We ran DFT-LDA on ordered MoS1.5Se0.5 (P2_1/m, #11) (+1.2% isotropic strain within the (001) plane) and found that its mean atomic volume is 18.0 Å³/atom.
We ran WC on ordered Hf0.5Zr0.5Mo2 (F-43m, #216) (under 5 GPa pressure) and found that its density of electronic states g(E) within roughly 0.2 eV on either side of the Fermi level is 0.535 states/eV per atom.